Calculated properties

Calculations on C20H12N2O2 (space group P-1) with r2SCAN+rVV10 shifted to the HSE06 gap yield a calculated absorption onset energy minus bandgap of 0.03 eV, a direct optical absorption onset E_onset at 10 μm⁻¹ of 2.20 eV and a theoretical maximum power conversion efficiency of a 0.5 μm thick solar cell from direct absorption of 15.5 %.